Simulation summary

| Compound | Space group | Case | Theory | Remark | ⁷Li quadrupolar coupling constant CQ [MHz] |
|---|---|---|---|---|---|
| wurtzite gallium nitride | P6_3mc | pair made of lithium substituting for gallium and arsenic substituting for nitrogen, charge +1, spin 1/2, about C1 symmetry, nucleus: Li with 3 N at 1.89 to 2.06 Å, 1 As at 2.32 Å and 3 Ga at 2.41 to 2.58 Å, part of the defect, 2.32 Å from the atom with the most spin | DD-PBE0 on HSE06 geometries | a lower, rearranged state exists; the sign means little, as η is near 1 | 0.36 |